{"formula": "reaction AlH3(N(CH3)3)* → AlH3* + N(CH3)3* on Ir(111) precovered with 11.6 F per nm²", "case": "1.03 nm² cell", "xc": "RPBE//rev-vdW-DF2", "remark": "only an estimate, as no saddle converged; the clean surface's value is doubtful", "transition-state energy relative to that on the clean surface, both referenced to the gas phase [eV]": -1.16}
{"formula": "pre-reaction complex for the gas-phase abstraction reaction MoCl₅ + SiCl₃ → MoCl₄ + SiCl₄", "case": "triplet", "xc": "PBE0-D3(BJ)//ωB97X-D3(BJ)", "remark": "not checked against measurements", "ΔH(298 K) relative to separated reactants [kJ mol⁻¹]": -15.3}
{"formula": "ZrF₄(-111) in the β phase", "case": "reaction ZrCl4* → Zr vacancy + ZrCl4(g) at a top Zr atom (originally bonded to 6 F), 1.80 nm² cell", "xc": "RPBE//r²SCAN+rVV10", "remark": "not checked against measurements; a state may be metastable", "desorption energy of the etching product [eV]": -1.48}
{"formula": "NO adlayer/MoSi₂(10-11) (hexagonal phase, Si-terminated)", "case": "1.07 nm² cell", "xc": "rev-vdW-DF2", "remark": "not checked against measurements; at best metastable in rev-vdW-DF2", "coverage-averaged adsorption energy at 0.9/nm², per adsorbate, negative when stable [eV]": -2.49}
{"formula": "titanium trialuminide (Al₃Ti)", "sg": "I4/mmm, no. 139", "case": "Ni_{Al}, the 2b Al site, D022 structure", "xc": "r²SCAN", "remark": "it's magnetic in only some functionals", "relaxation volume V_rel calculated with a supercell of 256 lattice sites [Å3]": -3.8, "shortest defect–Ti distance [Å]": 2.72, "Bader charge on the Ni point-defect atom [e]": -0.99, "m_loc(Ni defect), sign relative to the total moment of the cell [μB]": 0.61}
{"formula": "diamond cubic silicon", "case": "N_{Si}, charge 0, spin 1/2, about C3v symmetry, nucleus: Si with 4 Si at 2.35 Å, 3.73 Å from the atom with the most spin, mean of 3 alike", "xc": "r²SCAN on HSE06 geometries", "remark": "the isotropic part lacks core polarization", "Fermi-contact hyperfine coupling a for silicon-29 [MHz]": -33.7, "anisotropic part b of the silicon-29 hyperfine interaction (where A∥ = a + 2b) [MHz]": -3.96}
{"formula": "ordered Ga₀.₁₂₅Al₀.₈₇₅N", "sg": "Cm, no. 8", "case": "Na_{Ga}, an ordered alloy, with the pure elements as reservoirs", "xc": "rev-vdW-DF2 with HSE06 band edges", "remark": "not checked against measurements", "defect formation energy with E_F halfway between the VBM and CBM [eV]": 3.82, "equilibrium charge state for a mid-gap Fermi level [e]": -2}
{"formula": "R3m InGaZnO₄ with 11.1% of the Ga atoms replaced by Zr (1.4×10²¹ cm⁻³)", "case": "crystal with Ga and Zn in separate layers, periodic array of neutral dopants, at the undoped r2SCAN lattice, no spin-orbit coupling", "xc": "HSE06 on r²SCAN geometries", "remark": "not checked against measurements", "M_rms·V_cell for dopant scattering of electrons (q = 0.73 Å⁻¹, states 1.51 eV from E_c) [eV Å³]": 50}
{"formula": "non-crystalline In–Ga–Zn oxide with [In]:[Ga]:[Zn] = 2:1:1", "case": "O atom (bonded to 2 In and 1 Ga; 2.52 Å from the defect) at an O vacancy holding one H (charge +1; as H on metal; the missing O was bonded to 2 Ga and 1 Zn; nearest metals Ga at 1.8 Å, Zn at 1.9 Å, Ga at 2.6 Å, Ga at 2.7 Å and Ga at 3.7 Å)", "xc": "HSE06 on r²SCAN geometries", "remark": "such values missed their lab check; a learned potential made the glass", "nuclear quadrupole coupling constant C_Q of ¹⁷O [MHz]": 5.54}
{"formula": "the aqueous cleavage of the Si-N bond of Si(NH2)3-NH2 (a cluster model of silicon nitride) by H2SO4", "case": "3 further explicit waters, etchant at 1 mol/L, its parts already together, an alternative to the lowest path found, associative path", "xc": "r²SCAN-D4/SMD//B3LYP-D4", "remark": "this method missed its lab check; ωB97M-V's Si-N barriers are far below those from measured etch rates", "free energy of activation ΔG_act (25 °C, max. rise from reactants or any prior minimum) [kJ mol⁻¹]": 38.5}
{"formula": "the gas-phase dissociative ionization e⁻ + CFClI → CFCl⁺ + I + 2 e⁻", "xc": "r²SCAN-D4//ωB97X-D3(BJ)", "remark": "not checked against measurements", "minimum energy thermochemically required for the reaction at 0 K [eV]": 11.36}
{"formula": "amorphous In-Ga-Zn oxide (In:Ga:Zn = 5:1:6)", "case": "O atom (bonded to 4 In and 1 Zn at 2.05 to 2.63 Å), defect-free, quenched sample 3", "xc": "HSE06 on r²SCAN geometries", "remark": "such values missed their lab check; a learned potential made the glass", "nuclear quadrupole coupling constant C_Q of ¹⁷O [MHz]": 1.21}